Q: What does transition-state theory on ωB97M-V//r²SCAN+rVV10 give for tricarbonyl(cycloheptatriene)molybdenum adsorbed on 2×1-reconstructed Si(100) with both atoms of each dimer terminated by one H apiece (1.18 nm² supercell) (remark: not checked against measurements)?
A: The log10 of the rate constant of molecular desorption in s⁻¹ (150 °C) is 11.1 and the log10 of the rate constant of molecular desorption in s⁻¹ (250 °C) is 12.4.

Q: What does RPBE give for bcc Mo asymmetric Σ27 35.4° (1 $\bar{4}$ 1)/($\bar{1}$1 $\bar{4}$ 5) grain boundary with interstitial C (67 sites prescreened with a machine-learned potential, this one at rank 1 from the most stable, 0.79 solute atoms per square nanometre) (remark: not checked against measurements; the solute changed the boundary's structure)?
A: The segregation energy from its most stable site in bulk Mo (negative if bound) is -2.27 eV.

Task: estimate the HSE06 result for a chromium atom occupying an aluminum lattice site (CrAl) in alpha-aluminium oxide (space group R$\bar{3}$c) (charge 0, spin 3/2, about C3 symmetry, nucleus: Cr with 6 O at 1.94 to 1.99 Å, part of the defect and with the most spin) (remark: transition-metal guests' couplings missed their lab check; the orbital term is left out, and may be large).
Answer: principal ⁵³Cr hyperfine value (smallest in size) 29.3 MHz, principal ⁵³Cr hyperfine value (middle in size) 30.2 MHz, principal ⁵³Cr hyperfine value (largest in size) 30.2 MHz and core-polarization part of the isotropic ⁵³Cr hyperfine coupling 54.4 MHz

Task: estimate the HSE06-D3(BJ)//r²SCAN+rVV10 result for the reaction SiH3(g) + Cl* → SiH3Cl(g) (abstraction by a radical) at a surface Ge atom on chlorine-covered germanium (001) 2×1 surface (2.56 nm² surface cell) (remark: r2SCAN+rVV10 missed its lab check on barriers; no saddle was found; the barrier from the intact adsorbed state is unknown).
Answer: overall barrier (largest rise from any state to a later one, desorption included) 0.37 eV

Task: estimate the r²SCAN+rVV10 result for structurally rearranged fluorine-bearing amorphous HfO$_{2}$ that has adsorbed 6.7 HF molecules per square nanometer (1.20 nm² surface cell) (remark: a rebuilt layer, which a real surface needn't reach; one patch of a glass that a learned potential made).
Answer: shift of the vacuum level from the unmodified surface (against the potential deep in the slab) -0.57 eV

Q: What does ωB97X-D3(BJ) give for the bimolecular gas-phase addition step CH$_{3}$OH + MoO$_{2}$F$_{2}$ → Mo(OHCH$_{2}$O)(OH)F$_{2}$?
A: The reaction entropy at 298 K and 1 bar is -147.2 J/(mol K) and the zero-point contribution to the reaction enthalpy is 7.6 kJ/mol.

Q: What does optB88-vdW//r²SCAN+rVV10 give for the reaction O-H* + PH2(tBu) → O-PH(tBu)* + H2 (PH2(tBu) = (tert-butyl)phosphine) on SiOCH, modeled as methylated amorphous SiO$_{2}$ with 2.8 Si-CH$_{3}$ and 1.4 OH per nm² (1.45 nm² supercell) (remark: not checked against measurements; one patch of a glass that a learned potential made; the slab may have a lower form)?
A: The reaction energy (from the separated reactants to the adsorbed products) is -0.52 eV, the reaction energy (from the separated reactants to the separated products) is -0.43 eV and the desorption energy of the gaseous product is 0.09 eV.

Q: What does PBEsol + Boltzmann transport with a constant mean free path give for orthorhombic GaNi$_{2}$Lu$_{6}$ (space group Immm) (r²SCAN geometry, a < b < c setting) (remark: the same calculation in r2SCAN missed its lab check)?
A: The apparent carrier density from the size of the mean Hall coefficient at 295 K is 2.06 ×10²² cm⁻³ and the Hall mobility at 295 K per nm of mean free path is 0.991 cm²/(V s).